{"compound": "GaN(10-10), with one NH2 on each top Ga and one H on each top N", "system": "etch step *Ga + *NH2 + HCl(g) + H2O(g) → *Ga-Cl + H2O(g) + NH3(g) (HCl turning NH2 into NH3, with H2O as the proton's relay), 0.99 nm² cell", "method": "r²SCAN+rVV10", "remark": "the saddle covers only a later part of the step; charges from the smooth valence density", "net atomic charge of the reacting Ga in the TS from Bader analysis [e]": 1.65, "net atomic charge of the reacting N in the TS from Bader analysis [e]": -1.28, "net atomic charge of the reacting Cl in the TS from Bader analysis [e]": -0.73, "net atomic charge of the reacting O in the TS from Bader analysis [e]": -1.30}